DFT results

| formula | symmetry | functional | result |
|---|---|---|---|
| In2Ti6P | P-62m | r²SCAN | dNN(Ti–P) 2.46 Å; dNN(Ti–In) 2.85 Å |
| AlAuPt6 | P4/mmm | r²SCAN | g(EF) 1.01 per eV per atom |
| Al6Fe6Sc | Immm | r²SCAN | Js 0.76 T; spin polarization of the density of states at the Fermi level 1 % |
| Sn6Ru3Ba | Cmcm | r²SCAN | dNN(Ru–Sn) 2.57 Å; dNN(Ba–Sn) 3.55 Å |